Computed values

crystal  space group  system  method  result
Li6AsPO8  Pm, monoclinic  -  MACE-MPA-0+D3(BJ) (machine-learned potential)  modulus of rigidity (Hill average) 41.18 GPa; E_Hill 104.8 GPa; highest Gamma-point phonon wavenumber of the calculated cell 967.2 1/cm; Poisson's ratio (Hill) 0.273; isotropic aggregate VP 6.842 km/s; polycrystalline transverse sound velocity 3.823 km/s
MgCdSn2O6  R3, rhombohedral  O-site N (4-fold site), with 16.7% nitrogen  DFT-PBEsol  total magnetization of the cell 1 μB